[r2SCAN on HSE06 geometries] zircon (ZrSiO4), N_O-La_Zr associate, charge +1, spin 1/2, about C1 symmetry, nucleus: O with 1 N at 1.37 Å, 1 Si at 1.75 Å and 1 Zr at 2.28 Å, 1.37 Å from the atom with the most spin (remark: a lower, rearranged state exists): ¹⁷O nuclear quadrupole coupling e²Qq/h = -12.1 MHz, atomic spin population (Voronoi partitioning) = 0.144 electrons
[RPBE] W diffusion along the coincidence interface of Ru(0001) with N-terminated wurtzite AlN(000-1), 4:3 coincidence cell, rotation angle 30°, AlN strained by 0.5% and 0.5% (remark: the same calculation in r2SCAN missed its lab check; an idealized interface): segregation energy referenced to the solute's lowest-energy site in bulk Ru (negative values favor segregation) = -0.35 eV
[r2SCAN+rVV10//rev-vdW-DF2] the reaction MoH2Cp2(g) + 2 SiH4(g) → MoSi2(s) + CpH(g) + 3/2 C2H4(g) + C2H2(g) + 3 H2(g) (remark: this method missed its lab check, putting depositions too far uphill): electronic energy change of the reaction, ΔE = 0.58 eV, reaction free energy at 200 °C with each gas at 1 bar = -1.76 eV, reaction free energy at 300 °C with each gas at 1 bar = -2.25 eV, reaction free energy at 400 °C with each gas at 1 bar = -2.74 eV
[HSE06 hybrid DFT] 2H-AlN, Os_Al defect, charge +3, spin 1, about C3v symmetry, nucleus: Os with 4 N at 1.86 to 1.90 Å, part of the defect and with the most spin (remark: transition-metal guests' couplings missed their lab check; much of the isotropic part may be the PAW potential's error; the PAW potential made test molecules' isotropic parts too large; the orbital term is left out, and may be large; the isotropic part lacks core polarization; in a test radical the isotropic part was over 25% off the all-electron value): A_iso(¹⁸⁹Os) = -244 MHz
[HSE06 hybrid DFT] wurtzite GaN in P63mc, Li on Ga's site next to Mn on Ga's site, charge -2, spin 2, about Cs symmetry, nucleus: Ga with 4 N at 1.92 to 1.96 Å, 3.2 Å from the atom with the most spin, mean of 2 alike: ⁶⁹Ga quadrupole coupling constant = -6.31 MHz, electric field gradient asymmetry parameter = 0.57, atomic spin population (Voronoi partitioning) = 0.010 electrons, s contribution to the site's PAW-sphere spin magnetisation = 0.002 electrons, site-projected net spin of p character (PAW sphere) = 0.004 electrons, d-orbital spin population in the atom's PAW sphere = 0.003 electrons
[LAK on r2SCAN geometries] amorphous InGaZnO_x (In/Ga/Zn molar ratio 1/3/2), Zn atom (bonded to 4 O; 2.63 Å from the defect) at an O vacancy holding two H (charge 0; as two H on metals; the missing O was bonded to 1 Ga and 3 Zn; nearest metals Zn at 1.7 Å, Zn at 2.0 Å, Ga at 2.3 Å, Zn at 2.9 Å and Ga at 3.2 Å) (remark: such values missed their lab check; a learned potential made the glass): nuclear quadrupole coupling constant C_Q of ⁶⁷Zn = 23.9 MHz
[r2SCAN on HSE06 geometries] β-Ga2O3, Li_Ga-Al_Ga associate, charge 0, spin 1, on the Ga site with 4 O at a mean 1.84 Å and the Ga site with 6 O at a mean 2.00 Å, about C1 symmetry, nucleus: O with 3 Ga at 1.85 to 2.00 Å, 2.49 Å from the atom with the most spin: ¹⁷O nuclear quadrupole coupling e²Qq/h = 2.91 MHz, atomic spin population (Voronoi partitioning) = 0.157 electrons
[r2SCAN+rVV10] indium and lanthanum co-doped AlN, hexagonal BN-like polymorph with planarity enforced, 16.7% and 16.7% of cation sites respectively, stress-free, Al32In8La8N48 SQS supercell, one configuration (remark: not checked against measurements): ΔE relative to wurtzite = 327.3 meV per formula unit
[r2SCAN ΔSCF on HSE06 geometries] (001)Si/Al2O3 structure, Al atom (bonded to 4 O at 1.82 to 2.04 Å and 1 Al at 2.78 Å; 1.6 Å from the defect's centre; 2.5 Å into the amorphous Al2O3 from the interface) at an O vacancy (charge 0; 2.8 Å into the amorphous Al2O3 from the interface) in a stack (remark: atoms' shifts narrowly missed their lab check; one small model of the interface; the frozen core made Al's shifts 12% off in test molecules): Al 2p binding energy shift with respect to the same atom without the defect = -0.46 eV
[transition-state theory on HSE06-D3(BJ)//r2SCAN+rVV10] low-quartz SiO2 (0001) surface covered with geminal silanols at 9.7 OH groups per nm², etch step (*O)SiF3 + H(g) → *O• + SiHF3(g) (H• breaking the last Si-O back bond, from the Si side; once the site has reacted with 1 HF), simulation cell of 1.44 nm² (remark: this method missed its lab check on barriers; a lower path may exist; semilocal DFT tends to lower or remove radicals' barriers; the products lie above the transition state): decadic logarithm of the barrier-crossing frequency per vacant site in s⁻¹ from the gas at 1 Torr and 25 °C = -28.2, decadic logarithm of the barrier-crossing frequency per vacant site in s⁻¹ from the gas at 1 Torr and 250 °C = -13.9, decadic logarithm of the barrier-crossing frequency per vacant site in s⁻¹ from the gas at 1 Torr and 600 °C = -6.4
[PBEsol on r2SCAN geometries] stack of ZrO2 (monoclinic, (010) orientation) between TiN(001) electrodes with its oxygen content raised by 5.5 atoms/nm², interstitial H (3.3 Å into the electrode from the electrode's outer plane; nearest its centre are H at 0.0 Å, Ti at 1.8 Å and Ti at 1.8 Å) in a stack (remark: atoms' shifts narrowly missed their lab check; one small model of the interface; a lower structure may be missing): defect-induced ΔEB(N 1s) (initial state, averaged over 3 atoms 3.5 Å from the defect center) = -0.02 eV
[DD-PBE0 on HSE06 geometries] 3C-SiC in #216, B_C-B_C associate, 3C polytype, charge +1, spin 1/2, about Cs symmetry, nucleus: C with 4 Si at 1.89 to 1.90 Å, 2.97 Å from the atom with the most spin (remark: probably depends on the cell's size): A_iso(¹³C) = 17.9 MHz, dipolar ¹³C hyperfine coupling constant T (A∥ = a_iso + 2T) = 11.0 MHz, atomic spin population (Voronoi partitioning) = 0.106 electrons
[r2SCAN ΔSCF] amorphous InGaZnO_x (In/Ga/Zn molar ratio 2/1/1), Ga atom (with a share of the trapped electrons; neighbours O at 1.84, 1.87 and 1.88 Å; nearest metal In at 2.64 Å; 1.71 Å from the defect) at an O vacancy with one H 2.3 Å away (charge -1; as H on metal; the missing O was bonded to 1 In and 2 Ga; the metals nearest to the vacant site are Ga at 1.7 Å, In at 1.7 Å, Ga at 2.2 Å, Zn at 3.2 Å and In at 3.2 Å) (remark: not checked against measurements; a learned potential made the glass; it may ionize in a larger cell; metals trap two of the electrons, and in HSE06 such forms are almost never as stable as charge +1; without the cell's charged background, about 0.2 eV higher per unit of positive charge): Ga 2p XPS binding energy shift vs. the mean over Ga atoms in the defect-free film = -0.37 eV
[r2SCAN+rVV10] free-standing fluorite-type CeO2 (Fm-3m) nanosheet with (111) faces and 6 cation layers, bare 1×2 supercell of 102 Å² with 1 Hf substituting for Ce, dopants in cation layer 2 from the surface (remark: this method missed its lab check): segregation energy from the film's middle (negative if favorable) = -0.036 eV per Hf
[r2SCAN molecular dynamics] monolayer of MoS2, then modified (S replaced by 2 O: 2.9 per nm²), recoil ejection of MoO from the surface, outward normal recoil direction for the entire MoO unit, held by 1 Mo-S and 3 Mo-O bonds to the surface, Mo 1.53 Å below the uppermost atom, 1.40 nm² slab at 0 K (remark: not checked against measurements): estimated final outward KE of escaped MoO3S following a recoil of 9.188 eV = 0.67 eV, estimated final outward KE of escaped MoO3S following a recoil of 9.674 eV = 1.04 eV, estimated final outward KE of escaped MoO3S following a recoil of 14.06 eV = 4.64 eV
[LAK on r2SCAN geometries] a-In-Ga-O (cation ratio In:Ga = 1:1), O atom (bonded to 3 Ga at 1.86 to 1.97 Å), pristine, quenched model 6 (remark: such values missed their lab check; a learned potential made the glass): C_Q (e²qQ/h) of ¹⁷O = 4.92 MHz
[rev-vdW-DF2] lone palladium adatom on the bare (-111) facet of monoclinic-phase HfO2 (remark: the same calculation in r2SCAN+rVV10 missed its lab check on barriers): minimum activation energy for surface diffusion by hopping = 0.541 eV
[rev-vdW-DF2] reaction Ru(C6H6)(chd)* → Ru(chd)* + C6H6* on Ru(10-15) precovered with 5.9 CO per nm², 1.69 nm² cell, chd: 1,3-cyclohexadiene (remark: the barrier may be too high, as the path starts above the reactants' lowest state): dTS(Ru-C), breaking bond = 2.97 Å, TS imaginary mode frequency with a frozen slab (absolute value) = 93 cm^-1, Q_ads^TS (Bader, net) = -0.16 e, ΔE_ZPE‡ for the forward reaction = -0.05 eV
[r2SCAN meta-GGA] a-In-Zn-O (cation ratio In:Zn = 1:3), O atom (bonded to 1 In and 3 Zn; 2.53 Å from the defect) at interstitial H (charge -1; as H on metal; nearest metals Zn at 1.6 Å, Zn at 1.7 Å, Zn at 2.0 Å, Zn at 2.6 Å and Zn at 3.4 Å) (remark: not checked against measurements; a learned potential made the glass; usually not the lowest form at this charge; without the cell's charged background, about 0.2 eV higher per unit of positive charge; with the core hole its sign may differ): O 1s binding energy shift without final-state effects, relative to the O average in the defect-free film = -0.26 eV, initial-state O 1s core-level binding energy shift relative to the same atom in the defect-free structure = -0.30 eV
[r2SCAN meta-GGA] alpha-Al2O3 in #167, Ag_i defect, lowest-energy structure taken separately for each charge (remark: the same atoms are lower as another defect; not checked against measurements): relaxation volume of the defect with charge +1, electron chemical potential at the VBM = 18.9 Å³, Ω_rel for q = +1 with EF at the conduction-band minimum = 26.9 Å³, ∂E^f/∂ε_biax, (001) plane, tensile ε > 0, q = +1, EF = VBM = -286 meV/%, formation energy change per unit tensile strain under [100] uniaxial stress, q = +1, EF at the valence band maximum = -101 meV/%
[CCSD(T) with measured sublimation enthalpies] reaction Ir(CH2CHCH2)3(g) → Ir(s) + 3 CH2CCH2(g) + 3/2 H2(g): heat of reaction at 298 K (ΔH) = 3.56 eV
[r2SCAN meta-GGA] near-interface O vacancy in a-SiO2/β-Ga2O3(010), at a depth of 5.8 Å in amorphous SiO2 from interface 1, 2-fold coordinated by Si (remark: one site in one model; a metastable level in HSE06; includes a wider rearrangement of the stack; not converged with the cell's size; the same calculation in HSE06 missed its lab check): (+2/+1) charge transition level above the VBM of β-Ga2O3 = 2.30 eV
[r2SCAN meta-GGA] grain boundary diffusion of N along the Σ5 (310)[001] symmetric tilt grain boundary in fcc Rh (remark: this method missed its lab check): Q along [001] (formation + migration) = 0.55 eV, Q along [1-30] (formation + migration) = 0.96 eV, activation energy difference relative to bulk diffusion, along the easiest direction = -0.68 eV, activation energy of the triple product sδD_gb minus that of bulk diffusion (easiest direction) = -2.02 eV
[r2SCAN meta-GGA] amorphous InGaZnO_x (In/Ga/Zn molar ratio 3/1/1), O atom (bonded to 4 In; 2.53 Å from the defect) at an O vacancy with one H 3.4 Å away (charge -1; as H on metal; the missing O was bonded to 2 In, 1 Ga and 1 Zn; the metals nearest to the vacant site are In at 1.9 Å, In at 1.9 Å, In at 2.5 Å, Zn at 2.5 Å and Ga at 3.3 Å) (remark: not checked against measurements; a learned potential made the glass; metals trap two of the electrons, and in HSE06 such forms are almost never as stable as charge +1; without the cell's charged background, about 0.2 eV higher per unit of positive charge; with the core hole its sign may differ): O 1s binding energy shift without final-state effects, relative to the O average in the defect-free film = 0.09 eV, initial-state O 1s core-level binding energy shift relative to the same atom in the defect-free structure = 0.20 eV